At the vdW-DF3-opt1 level, VNiGa2 in P4/mmm shows a D(E) averaged from about 0.2 eV below to about 0.2 eV above EF of 0.528 states/eV per atom and an avg. Fermi velocity vF of 3.493 10⁵ m/s.
At the r²SCAN level, Pt3AuZn2 in P4/mmm shows an a-axis length of 2.860 angstrom and a lattice parameter c of 10.92 angstrom.
At the PBEsol+U+D3(BJ)-ATM level, the point defect V(Ba)^× in Ba2SrUO6 in R-3 (calculated in a cell of 30 atoms) (remark: doubtful: the moment doesn't fit the electron count, so bands are partly filled on this k-mesh) shows a net spin magnetisation per cell of 1.885 μB and a largest local spin magnetic moment μ_spin of 0.171 μB.
At the GGA-PBEsol level, a (100)-oriented slab of Cd3Zn2S5 (t_film ≈ 8 Å, surface ∥ parent {110}_cubic, outermost S → O) shows a computed minimum direct band gap of 0.879 eV.
According to DFT-LDA, Co substituting for Rh in CrRh in P4/mmm (1 in 16) has a D(E) averaged from about 0.4 eV below to about 0.4 eV above EF of 1.078 states/eV per atom.
At the DFT-LDA level, the point defect V(Ge)^× (site 1 of 3) in Sn3Ge3Si8 in R3m (pure-element reservoirs, 42-atom supercell) (remark: doubtful: it includes the strain energy of another functional's geometry) shows an E_f of 3.74 eV.
At the r2SCAN+rVV10 level, the point defect V(Si)^× in WMn2Si in P4/mmm (calculated in a cell of 32 atoms) (remark: doubtful: the moment doesn't fit the electron count, so bands are partly filled on this k-mesh) shows a net spin magnetisation per cell of 5.037 μB and a largest local spin magnetic moment μ_spin of 0.893 μB.
According to GGA-PBEsol, a (111)-oriented slab of vanadium (V) (about 8 Å thick, with tantalum in place of the outermost vanadium) has a work function Φ of 3.44 eV.
At the GGA-PBEsol level, the point defect Cd(In) in Hf4ZnInC2 in P-6m2 (1 of 4 replaced) shows a substitutional energy of 0.71 eV.
At the GGA-PBEsol level, a (10-10)-oriented surface of iron diboride (FeB2) in P6_3/mmc (7.2 Å thick) shows a total magnetic moment per atom of 0.08 μB per atom.
According to r2SCAN+rVV10, a (010)-oriented surface of Cs4RuO4 in C2/m (6.6 Å thick) (remark: doubtful: it includes the strain energy of another functional's geometry) has a γ_surf of 0.46 J m-2.
According to r²SCAN, WFe4Al in F-43m has an a-axis length of 6.715 angstrom.
According to GGA-PBEsol, the point defect V(Pd)^× (next to 3 Ag and 9 Pd) in Pd4Ag in R-3m (calculated in a cell of 35 atoms) has a D(E) averaged from about 0.4 eV below to about 0.4 eV above EF of 1.387 states/eV per atom.
According to r²SCAN, the point defect Ga(As)^× (site 3 of 6) in In6GaPAs6 in P1 (pure-element reservoirs, 42-atom supercell) (remark: doubtful) has an E_f of 2.13 eV.
According to GGA-PBEsol, the point defect Na(Al) (site 1 of 2) in strontium dialuminate (SrAl4O7) in C2/c (1 of 8 replaced) has a net spin magnetisation per cell of 2 μB and a largest local spin magnetic moment μ_spin of 0.519 μB.
According to r2SCAN+D4, a neutral Sb interstitial in In7AlAs3Sb5 in P3m1 (48-atom cell, from the pure elements) has an E_f of 2.38 eV.